Formula, Space group, Method, Net magnetic moment [μB/atom]
NaAg15Al16Te8Se24, "P1, triclinic", HSEsol, 0.00